formula, symmetry, system, functional, remark, result
Al3Nb, #139, "point defect Co_Al, Al sublattice 4d, Strukturbericht D0_22", RPBE, not checked against measurements, "formation energy relative to that of Co's most stable site (extreme Al-rich limit, where a native defect costs no energy) 2.09 eV; formation energy relative to that of Co's most stable site (extreme Nb-rich limit, where a native defect costs no energy) 0.00 eV; formation energy relative to that of Co's most stable site (chemical potentials midway between their two extremes) 0.18 eV"
Ni adatom on freestanding monolayer 1T-PtS2, -, -, rev-vdW-DF2, the same atoms are lower as another defect; not checked against measurements, formation energy when neutral (from fcc Ni) 1.69 eV
gaseous MoO2Cl(OMe)⁻, -, "doublet, anion of: chloro(methoxo)dioxomolybdenum", ωB97X-D3(BJ), -, zero-point energy 1.324 eV
Mo(CH3C(CH2)(CH3)N)((CH3)3CN)Cl2 adsorbed on Mo(110), -, -, rev-vdW-DF2, -, net Bader charge on the adsorbate -2.64 e; work function change on adsorption (one adsorbate per 1.75 nm²) -0.99 eV; highest harmonic wavenumber of the adsorbate 3047 cm-1
"TiC/GaN/TiC stack in short circuit ((0001)-oriented wurtzite film, Ti-terminated (111) electrodes)", -, "8-cation-layer monodomain film, abrupt interfaces, NaCl-type TiC strained to match", PBEsol on r2SCAN+rVV10 geometries, "the same calculation in HSE06 missed its lab check; a band edge is near the Fermi level in r2SCAN+rVV10, so carriers may spill into the film; in GaN, electron barriers came out too high and hole barriers too low", electron barrier (interface that the polarization points away from) -0.09 eV; electron barrier (interface that the polarization points toward) 0.70 eV; hole barrier (interface that the polarization points away from) 2.00 eV; hole barrier (interface that the polarization points toward) 1.20 eV
MoSi2, -, "(310) facet, C11b structure, unreconstructed, vicinal to (110)", GGA-PBEsol, not checked against measurements, surface energy 2.8 J/m2
bcc Mo(100) under a thin melt-quenched SiO2 layer deposited with about 4 extra O atoms per nm², -, "43 atoms/nm² layer, averaged over 2 samples, 159 Å² surface cell", r²SCAN, not checked against measurements; a learned potential made the layer; the bare face reconstructs in this cell, fraction of reflected electrons that keep their in-plane wavevector 0.46; fraction of electrons reflected into another band 0.42
gaseous Al(CH3CH(CH2)CH3)2(iPr-amd), -, "10 Pa in 100 Pa of N2, iPr-amd: N,N'-diisopropylacetamidinate", unimolecular rate theory on PBE0-D3(BJ), the same calculation in ωB97M-V missed its lab check on main-group rates, log10 of the total one-step unimolecular decomposition rate in s⁻¹ (100 °C) -13.1; log10 of the total one-step unimolecular decomposition rate in s⁻¹ (200 °C) -7.6; log10 of the total one-step unimolecular decomposition rate in s⁻¹ (300 °C) -3.9; log10 of the total one-step unimolecular decomposition rate in s⁻¹ (400 °C) -1.4; temperature at which the total one-step unimolecular decomposition rate reaches 0.01 s⁻¹ 375 °C
H-covered 4H-SiC(0001), -, "reaction H* → H(g) (desorption of a radical) at a surface Si atom, 0.98 nm² cell", HSE06-D3(BJ)//r2SCAN+rVV10, not checked against measurements, desorption energy 3.95 eV
neutral F atom interacting with a neutral Cl atom in vacuum, -, energetically lowest electronic state obtained, scalar-relativistic r2SCAN, -, energy of the next electron configuration found above the lowest (0.4 Å apart) 0.51 eV; energy of the next electron configuration found above the lowest (0.45 Å apart) 0.72 eV
product complex of the gas-phase silylation Nb(N(CH3)2)5 + SiH4 → Nb(N(CH3)2)4(SiH3) + HN(CH3)2, -, multiplicity: singlet, ωB97M-V//ωB97X-D3(BJ), not checked against measurements, enthalpy at 298 K relative to the separated reactants 14.9 kJ/mol
a-InGaZnO4 obtained at a quenching rate of 270 K ps⁻¹, -, "In atom (bonded to 5 O at 2.08 to 2.18 Å), quenched sample no. 4, free of defects", LAK on r2SCAN geometries, "such values missed their lab check, which had only other elements; a learned potential made the glass", quadrupole coupling C_Q of ¹¹⁵In 222 MHz
gas-phase reaction GeCl3(NEtMe) → GeCl3 + NEtMe, -, -, PBE0-D3(BJ), -, Ge-N distance to the leaving ligand in the reactant 1.795 Å; total Wiberg-Mayer bond order to the leaving ligand 0.90; relaxed force constant of the bond that breaks 354 N/m; Bader charge on the leaving ligand in the reactant -0.42 e; electronic dissociation energy to unrelaxed fragments 309 kJ/mol
SiH3OH(a) → SiH2OH(a) + H(a) on the Si-terminated (112) face of the tetragonal polymorph of WSi2, -, -, rev-vdW-DF2, not checked against measurements, reaction energy (each species adsorbed separately) -1.04 eV
bare TiN(100), -, "surface Ti atom (bonded to 5 N, and to Cl of the adsorbate; 0.1 Å below the adsorbate-free surface's top heavy atom; one of 3 alike) beside intact adsorbed AlCl3, coverage 0.86 per nm²", PBEsol ΔSCF on r2SCAN+rVV10 geometries, "its lab check passed, but had no case like this; its calibration, in a metal, may not carry over", "core-level Ti 2p3/2 binding energy (from the Fermi level, calibrated to one measured line) 454.80 eV"
the gas-phase reaction Bi(NEtMe)3 → Bi(NHMe)(NEtMe)2 + C2H4, -, -, PBE0-D3(BJ), not checked against measurements, activation enthalpy at 298 K (one step) 242.3 kJ/mol; activation entropy at 298 K and 1 bar (one step) -5 J/(mol K)
gaseous SnH2(OMe2)⁻, -, "doublet, in loosely held pieces, anion of: (dimethyl ether)dihydridotin", ωB97X-D3(BJ), -, Hirshfeld charge on the Sn atom -0.52 e; Hirshfeld spin population on the Sn atom 0.93
Σ3 (111)[1-10] symmetric tilt grain boundary in diamond-cubic C, -, -, HSE06, not checked against measurements, grain boundary energy 0.121 J/m²
Pca2₁ HfO2 with 25% Ti on the cation sites, -, "zero stress, one Hf24Ti8O64 special quasirandom structure (SQS)", r2SCAN+rVV10, -, effective coordination number of Ti 6.1; mean bond length of Ti 2.018 Å; effective coordination number of Hf 6.7; mean bond length of Hf 2.120 Å; effective coordination number of O 3.3; mean bond length of O 2.090 Å
HfSiO4, #141, point defect Mo_Hf, HSE06, a further charge may be stable; the carriers may be the host's own; a charge may not be stable, lowest stable charge -4 e
Mg-substituted wurtzite ZnO (50% cation-site substitution), -, "(0001) film, +2% biaxial strain, Zn24Mg24O48 SQS cell, homogeneous polarization switching via the h-BN-like structure", r²SCAN, the same calculation in r2SCAN+rVV10 missed its lab check; real films switch at far lower fields, intrinsic coercive field from the path's steepest slope (forward) 11.3 MV/cm; intrinsic coercive field from the path's steepest slope (backward) 11.3 MV/cm
a Si vacancy near the interface of HfO2 on Si(001), -, "8.5 Å into the Si from interface 1, the upper (001) face of Si against HfO2, at a site bonded to 4 Si", TASK, one site in one model; shallow levels aren't counted; the defect moves or rebonds away from this site, stable charge with the Fermi level at the VBM of Si 0.00 e; stable charge with the Fermi level at the CBM of Si -2 e
gas-phase reaction TiCl4(OMe2) → TiCl4 + Me2O, -, -, CCSD(T)//PBE0-D3(BJ), not checked against measurements, bond dissociation enthalpy at 298 K 43.7 kJ/mol
amorphous Ga-Zn oxide (Ga:Zn = 1:5), -, "O atom (neighbours Zn at 1.89 Å (which has 2 O), Zn at 1.97 Å (4 O), Zn at 2.00 Å (4 O), Zn at 2.12 Å (4 O); 3.31 Å from the defect) at an O vacancy (charge +1; the missing O was bonded to 4 Zn; nearest metals Zn at 1.7 Å, Zn at 1.9 Å, Zn at 2.1 Å, Zn at 2.5 Å and Zn at 3.4 Å)", r²SCAN, a learned potential made the glass; this form is never the stable one in HSE06, net s spin on the atom (in its PAW sphere) 0.004 electrons; net p spin on the atom (in its PAW sphere) 0.075 electrons